Simulation summary

formula; symmetry; system; functional; remark; result
V4Mo3Fe intermetallic; P4/mmm, no. 123; -; LAK; doubtful; "density of states within about 0.2 eV of the Fermi level 0.535 states/eV per atom; spin polarisation near the Fermi level 14.16 %; largest spin moment on one atom 2.708 μB"
LuScSb; I4/mmm; -; LDA+U; -; density of states within about 0.2 eV of the Fermi level 1.296 states/eV per atom
ZrVCu2Ga4 intermetallic; P4mm, no. 99; +3% strain along [100], no Poisson relaxation; r2SCAN meta-GGA; -; "density of states within about 0.2 eV of the Fermi level 0.517 states/eV per atom; energy relative to the unstrained cell 8.398 meV/atom; uniaxial stress, positive in tension 5.740 GPa"
TaW4Cr4 intermetallic; I4/mmm, no. 139; (001)-plane biaxial strain: +2%; N12; -; density of states within about 0.2 eV of the Fermi level 0.582 states/eV per atom
CrRh6Sn intermetallic; P4/mmm, no. 123; -; DFT-LDA; -; "density of states within about 0.2 eV of the Fermi level 0.757 states/eV per atom; spin polarisation near the Fermi level 8.36 %; largest spin moment on one atom 0.354 μB"
NpRh2Ge2; I4/mmm; +3% uniaxial strain along [001]; HSE06 hybrid DFT; -; "density of states within about 0.2 eV of the Fermi level 0.342 states/eV per atom; spin polarisation near the Fermi level 4.98 %; largest spin moment on one atom 3.809 μB"
IrRuZnGa intermetallic; F-43m, no. 216; (110)-plane biaxial strain: -1%; DFT-LDA; -; "density of states within about 0.2 eV of the Fermi level 0.929 states/eV per atom; mean Fermi velocity 4.359 10⁵ m/s"
FeIrCuZn; F-43m; -; optB88-vdW; doubtful: the average over energy may be far from the value at the Fermi level itself, and can even change the other way; density of states within about 0.2 eV of the Fermi level 0.732 states/eV per atom